Calculated properties

B1 lead(II) sulfide, +0.5% uniaxial strain along [110] | r2SCAN+SOC | E_strain 0.127 meV/atom | uniaxial normal stress (compression negative) 0.325 GPa
gallium(II) sulfide (GaS) [R-3m], +0.75% shear strain between [11-20] and [0001] | DFT (LDA) | E_strain 0.047 meV/atom | shearing stress (τ) 0.095 GPa
CdSb2 [I4122], -0.75% biaxial strain in the (110) plane | DFT-r2SCAN | E_strain 0.914 meV/atom | direction-averaged in-plane stress σ_ip (positive for tension) -0.618 GPa
FeB-type TiSi [Pnma], -0.5% biaxial strain in the (001) plane | SevenNet-l3i5 (machine-learned potential) | E_strain 0.689 meV/atom | direction-averaged in-plane stress σ_ip (positive for tension) -1.488 GPa
Rb2SeCl4IBr [I4mm], +1.2% biaxial strain in the (110) plane | PET-OMat-S (machine-learned potential) | E_strain 0.421 meV/atom | direction-averaged in-plane stress σ_ip (positive for tension) 0.168 GPa
CdZn3O4 [R3m], -2.4% biaxial strain in the (11-20) plane | SevenNet-l3i5 (machine-learned potential) | E_strain 8.597 meV/atom | direction-averaged in-plane stress σ_ip (positive for tension) -4.148 GPa
silicon phosphide (SiP) [R3m], +3% uniaxial strain along [1-100] | SevenNet-l3i5+D3(BJ) (machine-learned potential) | E_strain 6.783 meV/atom | uniaxial normal stress (compression negative) 3.725 GPa
Zn2SnGeN4 [I-4], +0.5% uniaxial strain along [001] | DFT-PBEsol | E_strain 0.124 meV/atom | uniaxial normal stress (compression negative) 0.650 GPa
LiIrSe2 [R-3m], -1.5% biaxial strain in the (11-20) plane | WC | E_strain 3.172 meV/atom | direction-averaged in-plane stress σ_ip (positive for tension) -1.764 GPa
magnesium germanium phosphide (MgGeP2) [I-42d], +2% biaxial strain in the (100) plane, other dimensions held | r2SCAN+D3(BJ)-ATM | E_strain 8.438 meV/atom | direction-averaged in-plane stress σ_ip (positive for tension) 2.975 GPa
Rb2GeF4Br2 [I4/mmm], +2.25% biaxial strain in the (100) plane | PET-MAD-S 1.6+D3(BJ) (machine-learned potential) | E_strain 2.840 meV/atom | direction-averaged in-plane stress σ_ip (positive for tension) 0.797 GPa
B2 NiAl [Pm-3m], +2.25% shear strain between [001] and [110] | EAM (force field) | E_strain 2.182 meV/atom | shearing stress (τ) 2.737 GPa
delafossite silver indium oxide, +1.2% uniaxial strain along [1-100] | DFT-PBEsol | E_strain 0.847 meV/atom | uniaxial normal stress (compression negative) 1.547 GPa
MgZn4Se3Te2 [R3m], -1% biaxial strain in the (0001) plane | DFT-r2SCAN | E_strain 1.745 meV/atom | direction-averaged in-plane stress σ_ip (positive for tension) -1.101 GPa
MgZrN2 [I41/amd], -3% biaxial strain in the (001) plane, other dimensions held | PET-MAD-S 1.6 (machine-learned potential) | E_strain 37.48 meV/atom | direction-averaged in-plane stress σ_ip (positive for tension) -19.02 GPa
In4AsP3 [Pm-3m], -1% uniaxial strain along [110] | GFN1-xTB (tight binding) | E_strain 0.358 meV/atom | uniaxial normal stress (compression negative) -0.633 GPa